Simulation summary

PET-OMat-S (machine-learned potential) run on monoclinic TiVSi4 (titanium vanadium silicide) (#13), neutral vanadium vacancy, vs. pure elements, 24 atoms/cell finished: defect formation enthalpy ΔHf = 3.5 eV
DFT (PBE) run on HfSn3O8 (Cmmm), (010) surface, 10.3 Å film finished: calculated band gap Eg = 1.1 eV
HSEsol run on PtS2 (P-3m1), sheet, 1 layer finished: electron affinity χ = 4.4 eV
rigid-ion Morse (force field) run on SiO2 (I41/amd), (100) surface, 5.3 Å film finished: γ_surf = 1.6 J m-2; vs observed: SiO2 (phase not stated): mean surface energy = 0.287 J/m² (surface free energy in vacuo)